{"compound": "Ir", "space_group": "Fm-3m", "system": "in tension along [210], other stresses relaxed", "method": "DFT (r2SCAN)", "remark": "past the first instability in r2SCAN", "true tensile stress (at 8.8% tensile strain) [GPa]": 32.1, "true tensile stress (at 10% tensile strain) [GPa]": 32.9, "true tensile stress (at 11.2% tensile strain) [GPa]": 32.2, "true tensile stress (at 12.5% tensile strain) [GPa]": 30.5}
{"compound": "the L12 Al3Sc(111) / 4 atomic planes of bcc Ta(110) / L12 Al3Sc(111) junction", "system": "listed from the bottom up, matched at 4:15:4 surface cells, strained by up to 4%, each crystal's close-packed rows turned from the last one's by 22° then 22°, the two leads aligned", "method": "DFT (r2SCAN)", "remark": "an idealized interface", "interlayer spacing (between the Ta and the upper Al3Sc) [Å]": 2.40, "shortest Ta-Al distance (between the Ta and the upper Al3Sc) [Å]": 2.62, "shortest Ta-Sc distance (between the Ta and the upper Al3Sc) [Å]": 2.73}
{"compound": "unsupported (111) nanosheet comprising 5 cationic layers of orthorhombic Pca21-Hf0.5Zr0.5O2", "system": "c-axis polarization, alternating hafnium and zirconium planes, uptake of 3 H2O per face, negative face gaining 1 H⁺ from the positive face, both per 45 Å² cell", "method": "PBEsol on r2SCAN+rVV10 geometries", "remark": "not checked against measurements; sensitive to the arrangement of H", "vacuum level at the polarization's positive face minus that at its negative face [eV]": 0.89}
{"compound": "diamond cubic Si", "space_group": "Fd-3m", "system": "B on Si's site", "method": "r2SCAN with HSE06 band edges + a hydrogenic model with r2SCAN's band mass", "remark": "this method missed its lab check", "transition level above valence band (0/-1) [eV]": 0.05, "transition level below conduction band (0/-1) [eV]": 1.09, "measured": "Si (Fd-3m): defect level above the valence band 0.045 eV (for B, acceptor, -/0), defect level above the valence band 0.045 eV (for B, shallow acceptor)"}
{"compound": "underdense amorphous InGaZnO4 of density 5.24 g/cm³", "system": "Zn atom (bonded to 4 O; 3.74 Å from the defect) at an O vacancy holding one H (charge +1; as H on metal; the missing O was bonded to 1 In, 1 Ga and 1 Zn; nearest metals In at 2.1 Å, Zn at 2.4 Å, Ga at 3.3 Å, In at 3.5 Å and Zn at 3.7 Å)", "method": "HSE06 on r2SCAN geometries", "remark": "such values missed their lab check; a learned potential made the glass; includes a lasting rearrangement of the glass; the sign means little, as η is near 1", "quadrupole coupling C_Q of ⁶⁷Zn [MHz]": -18.7}
{"compound": "reactant complex of the gas-phase addition Ta((CH3)3CN)(N(CH3)2)3 + CH3OH → Ta((CH3)3CNH)(N(CH3)2)3(CH3O)", "system": "total electron spin 0", "method": "PBE0-D3(BJ)//ωB97X-D3(BJ)", "remark": "not checked against measurements", "enthalpy at 298 K relative to the separated reactants [kJ/mol]": -29.2}
{"compound": "H-covered Ge(111)", "system": "reaction H* + H* → H2(g) (recombinative desorption) at two neighbouring top atoms (Ge-H and Ge-H), 1.25 nm² cell", "method": "r2SCAN+rVV10", "H-H distance at the transition state (a bond that the reaction forms) [Å]": 0.90, "Ge-H distance at the transition state (a bond that the reaction breaks, shorter of two) [Å]": 2.01, "Ge-H distance at the transition state (a bond that the reaction breaks, longer of two) [Å]": 2.01, "lower bound on the transition state's imaginary frequency [cm-1]": 86}
{"compound": "dititanium nitride (Ti2N)", "space_group": "P42/mnm", "system": "manganese interstitial migration", "method": "RPBE on r2SCAN geometries", "remark": "not checked against measurements", "migration barrier (along [001]) [eV]": 0.25, "solution energy at the highest saddle (against bulk Mn) [eV]": 3.99}
{"compound": "individual Na atom on free-standing graphene with a pore-6 defect (six atoms of one ring removed), its 6 edge atoms each decorated with a single F", "system": "relaxed adsorption geometry", "method": "r2SCAN+rVV10", "remark": "this method missed its lab check", "distance from the sheet's mid-plane [Å]": 1.00}
{"compound": "clean (110) surface of molybdenum", "system": "C atom (in CH3; bonded to 3 H, and to 3 Mo of the surface) of the adsorbed product of the step AlMe3 → AlMe2* + Me*, adsorbed at a surface density of 0.89 × 10¹⁴ per cm²", "method": "r2SCAN ΔSCF on r2SCAN+rVV10 geometries", "remark": "not checked against measurements; the product may have lower forms", "core-level C 1s binding-energy shift (relative to C bonded to 3 H and Al in gaseous AlMe3, after adding the adsorbate-free surface's work function) [eV]": -0.57, "initial-state part of the C 1s shift (relative to C bonded to 3 H and Al in gaseous AlMe3, after adding the adsorbate-free surface's work function) [eV]": 2.64, "final-state (screening) part of the C 1s shift (relative to C bonded to 3 H and Al in gaseous AlMe3, after adding the adsorbate-free surface's work function) [eV]": -3.21}
{"compound": "bare Pt(111) slab", "system": "one impact of a neutral 6.8 eV Xe atom, impact at 45° to the surface normal on a slab at 0 K, incoming line at perpendicular distances of 0.97 and 1.34 Å from two uppermost Pt atoms", "method": "r2SCAN molecular dynamics", "remark": "not checked against measurements; one trajectory, not a mean", "kinetic energy of the reflected Xe [eV]": 3.85, "share of its energy that the reflected Xe keeps [%]": 56.6, "exit angle of the reflected Xe (from the normal) [degrees]": 52, "scattering angle of the reflected Xe (from its incident direction) [degrees]": 84}
{"compound": "Ga2O3 in the amorphous phase", "system": "Ga atom (neighbours O at 1.89, 1.91, 2.03 and 2.06 Å; H at 1.52 Å; nearest metal Ga at 2.84 Å; 1.52 Å from the defect) at an O vacancy holding one H (charge -1; as H on metal; the missing O was bonded to 3 Ga; nearest metals Ga at 1.6 Å, Ga at 1.6 Å, Ga at 2.1 Å, Ga at 3.3 Å and Ga at 3.4 Å)", "method": "HSE06 ΔSCF on r2SCAN geometries", "remark": "not checked against measurements; a learned potential made the glass; metals trap two of the electrons, and in HSE06 such forms are almost never as stable as charge +1; without the cell's charged background, about 0.2 eV higher per unit of positive charge", "core-level Ga 2p binding-energy shift (relative to its element's mean in the defect-free film) [eV]": -0.35}
{"compound": "the reaction CC(O)CHC(C)O* → CHC(C)O* + CCO* on Rh(211)", "method": "harmonic transition-state theory on rev-vdW-DF2", "remark": "this method missed its lab check on barriers", "log10 of the forward rate constant in s⁻¹ (200 °C)": 0.2, "log10 of the forward rate constant in s⁻¹ (300 °C)": 2.7, "log10 of the forward rate constant in s⁻¹ (400 °C)": 4.5, "log10 of the backward rate constant in s⁻¹ (300 °C, per site at unit coverages)": 1.4}
{"compound": "gaseous Al(CH3)2Cp", "system": "10 Pa in 100 Pa of N2", "method": "unimolecular rate theory on CCSD(T)//PBE0-D3(BJ)", "remark": "the same calculation in ωB97M-V missed its lab check on main-group rates", "log10 of an upper bound on the total one-step unimolecular decomposition rate in s⁻¹ (100 °C)": -26.5, "log10 of an upper bound on the total one-step unimolecular decomposition rate in s⁻¹ (200 °C)": -17.0, "log10 of an upper bound on the total one-step unimolecular decomposition rate in s⁻¹ (300 °C)": -10.6, "log10 of an upper bound on the total one-step unimolecular decomposition rate in s⁻¹ (400 °C)": -6.2, "temperature at which an upper bound on the total one-step unimolecular decomposition rate reaches 0.01 s⁻¹ [°C]": 530}
{"compound": "baddeleyite (zirconia)", "system": "silicon replacing oxygen, 4e site, 3 Zr + 1 O neighbors, mean distance 2.21 Å", "method": "DFT (r2SCAN)", "Bader charge of the Si atom (defect charge +6) [e]": 3.29, "Bader charge of the Si atom (defect charge +4) [e]": 1.95, "Bader charge of the Si atom (defect charge +2) [e]": 0.83, "Bader charge of the Si atom (defect charge 0) [e]": -0.20, "Bader charge of the Si atom (defect charge -2) [e]": -1.26}
{"compound": "cyclo[CH2CH2CH2CHCH]* on Co/Si-terminated CoSi2(110)", "method": "rev-vdW-DF2", "remark": "this method missed its lab check on binding energies", "harmonic free energy of adsorption at 10 Pa (200 °C) [eV]": 0.00, "harmonic free energy of adsorption at 10 Pa (300 °C) [eV]": 0.29, "harmonic free energy of adsorption at 10 Pa (400 °C) [eV]": 0.56}
{"compound": "wurtzite-type AlN with indium substituted on 33.3% of the cation sites", "system": "film orientation (0001), -3% biaxial strain, single quasi-random Al32In16N48 supercell, mono-domain", "method": "DFT (PBEsol)", "remark": "the same calculation in r2SCAN+rVV10 missed its lab check", "piezoelectric constant d33,f of a clamped film (along its normal) [pm/V]": 2.24}
{"compound": "dissociative electron capture by gaseous As(SiH3)3 to form the As(SiH3)2⁻ anion and neutral SiH3", "method": "B2GP-PLYP-D3(BJ)//ωB97X-D3(BJ)", "remark": "not checked against measurements", "thermochemical threshold energy at 0 K [eV]": 0.77}
{"compound": "adsorbed Al(C2H5)3 on the Al-terminated γ-TiAl(110) surface", "method": "rev-vdW-DF2", "remark": "some starts fell apart, so it may be short-lived", "shortest bond from adsorbate Al to surface Al [Å]": 2.62, "shortest bond from adsorbate Al to surface Ti [Å]": 3.04, "shortest bond from adsorbate C to surface Al [Å]": 2.30, "longest Al-C bond length within the adsorbate [Å]": 2.18, "longest C-C bond length within the adsorbate [Å]": 1.54}
{"compound": "a regular As-As bond near the interface of Al2O3 on As-terminated In0.5Ga0.5As(001)", "system": "1.2 Å into the In0.5Ga0.5As from interface 1, the upper As-terminated (001) face of In0.5Ga0.5As against Al2O3, total charge 0, reaction: among the atoms of As-As + HF, a step that breaks As-As, Al-O and F-H and forms As-As, As-H, Al-F and Al-F", "method": "RPBE", "remark": "one path at one site in one model; a more direct path may be much lower; an end point may not be fully relaxed; the path dips below its start; not checked against measurements", "forward barrier [eV]": 0.29}
{"compound": "clean m-HfO2(-111)", "system": "one impact of a neutral 35 eV Ar atom, incident along the normal, aimed at a point 0.1 Å from the middle of the widest gap between the top atoms, on a line that passes 0.30 Å from O 2.0 Å below the top and 1.78 Å from Hf 1.5 Å below the top, slab at 0 K", "method": "r2SCAN molecular dynamics", "remark": "one trajectory, not a mean", "kinetic energy of the atoms that stay (at the run's end, after 222 fs) [eV]": 10.57, "gain in potential energy (at the run's end, after 222 fs) [eV]": 16.46, "energy carried off by the damping that stands for the surrounding solid (at the run's end, after 222 fs) [eV]": 3.93}
{"compound": "beta-silicon nitride", "system": "oxygen at an interstitial site complexed with phosphorus replacing silicon, charge 0, spin 1/2, about Cs symmetry, nucleus: Si with 4 N at 1.72 to 1.73 Å, 1.72 Å from the atom with the most spin, mean of 2 alike", "method": "DD-PBE0 on HSE06 geometries", "remark": "the isotropic part lacks core polarization", "isotropic ²⁹Si hyperfine coupling a [MHz]": 32.1, "axial ²⁹Si hyperfine coupling b (A∥ = a + 2b) [MHz]": 0.67}
{"compound": "amorphous AlOF", "system": "reaction AlI* + 2 F* → Al vacancy + AlF2I(g) at a top Al atom (originally bonded to 4 F and 2 O), in a rebuilt form of the surface, 1.39 nm² cell", "method": "RPBE//r2SCAN+rVV10", "remark": "not checked against measurements; one site of one small amorphous model", "desorption energy of the etch product [eV]": 2.67}
{"compound": "ScCu2Si2", "space_group": "I4/mmm", "method": "RPBE", "remark": "not checked against measurements", "Fermi surface area summed over both spins [Å⁻²]": 16.2, "mean Fermi velocity [×10⁵ m/s]": 7.13, "density of states at the Fermi level [states/(eV atom)]": 0.226}
{"compound": "4H-silicon carbide", "system": "tungsten replacing silicon, at the 2a Wyckoff position with 4 C nearest neighbours, average distance 1.88 Å", "method": "r2SCAN with HSE06 band edges", "remark": "spin-orbit coupling matters here, and is left out; less sure for a partly filled d or f shell; the host's gap may be too narrow", "transition level above valence band (+2/+1) [eV]": 1.20, "transition level below conduction band (+2/+1) [eV]": 1.94, "transition level above valence band (+1/0) [eV]": 1.79, "transition level below conduction band (+1/0) [eV]": 1.35, "measured": "SiC (4H, P63mc): defect level below the conduction band 1.45 eV (for W, deep donor (+/0), approximate optical photoionization threshold, photo-induced absorption threshold)"}
{"compound": "CH2NC surface species on a NiSi2(111) slab with silicon termination", "method": "rev-vdW-DF2", "net Bader charge on the adsorbate [e]": -1.35, "work function change on adsorption (one adsorbate per 1.15 nm²) [eV]": -0.02, "highest harmonic wavenumber of the adsorbate [cm-1]": 3008}
{"compound": "the aqueous cleavage of the Si-O bond of Si(OH)3-OSi(OH)3 (a cluster model of SiO2) by water (helped by NH4⁺)", "system": "3 further explicit waters, etchant at 1 mol/L, associative path", "method": "ωB97M-V/SMD//B3LYP-D4", "remark": "this method missed its lab check", "Gibbs energy of the reactant complex relative to the separated reactants (25 °C) [kJ/mol]": 6.7, "Gibbs energy of the first intermediate relative to the separated reactants (adduct, 25 °C) [kJ/mol]": 60.9, "Gibbs energy of the second intermediate relative to the separated reactants (adduct, 25 °C) [kJ/mol]": 82.6, "Gibbs energy of the third transition state relative to the separated reactants (H transfer, 25 °C) [kJ/mol]": 83.7, "Gibbs energy of the third intermediate relative to the separated reactants (adduct, 25 °C) [kJ/mol]": 73.6, "Gibbs energy of the fourth transition state relative to the separated reactants (Si-O breaks, 25 °C) [kJ/mol]": 73.9}
{"compound": "atomic argon (one atom) on free-standing perfect graphene", "method": "RPBE-D3(0) on r2SCAN+rVV10 geometries", "remark": "r2SCAN+rVV10 missed its lab check on the few such cases measured; bonds of the sheet break open; partly strain, at r2SCAN+rVV10's lattice constant", "energy relative to the free gas (at the transition state for passing through) [eV]": 17.87, "barrier to pass through the sheet from its physisorption well [eV]": 17.95}
{"compound": "reaction Ru(PhEt)(chd)* → Ru(cyclo[CH2CHCHCHCHCH])(PhEt)* + H* on Ru(0001) precovered with 0.6 PhEt per nm²", "system": "1.59 nm² cell, PhEt: ethylbenzene, chd: 1,3-cyclohexadiene", "method": "RPBE//rev-vdW-DF2", "remark": "the reactant is unbound in this method, so this means little", "activation barrier from the adsorbed reactant [eV]": 0.54}
{"compound": "gas-phase ion-pair formation e⁻ + CoCl2(PMe3) → CoCl2⁻ + PMe3⁺ + e⁻", "method": "r2SCAN-D4//ωB97X-D3(BJ)", "remark": "not checked against measurements", "thermochemical threshold energy at 0 K [eV]": 6.47}
{"compound": "the gas-phase dissociative ionization e⁻ + SeH(SiMe3) → SeH + SiMe3⁺ + 2 e⁻", "method": "ωB97M-V//ωB97X-D3(BJ)", "remark": "not checked against measurements", "thermochemical threshold energy at 0 K [eV]": 9.60}
{"compound": "zirconium trialuminide (Al3Zr)", "space_group": "I4/mmm", "system": "tetragonal D0_23, Zr excess of 0.2 at.%", "method": "PBEsol + transition-state theory with r2SCAN vibrations", "remark": "the same calculation in r2SCAN missed its lab check on diffusion in compounds; may not be converged with the cell's size; a lower path may exist", "Arrhenius activation energy at 300 °C of the net-transport (not tracer) diffusivity of Zr (along c) [eV]": 3.36, "log10 of the net-transport (not tracer) diffusivity of Zr in cm²/s at 100 °C (along c)": -48.5, "log10 of the net-transport (not tracer) diffusivity of Zr in cm²/s at 300 °C (along c)": -32.7, "log10 of the net-transport (not tracer) diffusivity of Zr in cm²/s at 400 °C (along c)": -28.3}